compound	symmetry	case	theory	density of states N(E) averaged over approximately E_F ± 0.4 eV [states/eV per atom]
Ca2ScPt4Al3	P-4m2	-	GGA-PBEsol	0.513
tetragonal Sr2Ag3GaAl4	P-4m2	-	HSE06	0.384
hexagonal Zr2Pt2GaAl	P-6m2	-	HSE12	0.501
Ge3SiC	C2/m	neutral Ge vacancy (next to 1 C), 30-atom cell	r²SCAN+SOC	0.190
tetragonal LaPdZnGe2	I-4m2	Ni_Zn center, 1 of 5 replaced	optPBE-vdW	0.372
cubic CrGa4	Im-3m	V_Ga[0] center, 25-atom supercell	r²SCAN	0.393
hexagonal Mg2Si	P-62m	-	LDA	0.248
monoclinic Sc4Pd2AgIn	C2/m	-	r²SCAN	0.687